NaCl-type MgO with 1 Be substituted for Mg per 16 formula units, (001) film clamped to the lattice of TiN, space group Cm, pseudocubic axes a ≤ b, single domain at 0 K and fixed strain | PBEsol (remark: not checked against measurements; r2SCAN+rVV10 missed a lab check of how strain shifts anatase's soft mode; r2SCAN+rVV10 misses the rise in permittivity seen in real (Be,Mg)O films) | change in out-of-plane polarization from 0 to 1 MV/cm, for the softer sign of the field: 0.83 μC cm⁻² | ESD (1 MV/cm, field normal to film, softer sense): 0.42 J/cm³
pristine RuAl(110), N atom (in C6H18N3Si; bonded to 2 C and Si, and to Ru of the surface) of reacted SiH(NMe2)3 (split into C6H18N3Si (on Ru) and H (on Ru)), areal coverage of 1.00 per square nanometer | RPBE ΔSCF on r²SCAN+rVV10 geometries (remark: not checked against measurements; other products may be lower) | shift in nitrogen 1s binding energy from that of nitrogen bonded to 2 C and Si in tris(dimethylamino)silane vapour, on adding the work function of the surface without the adsorbate: -0.33 eV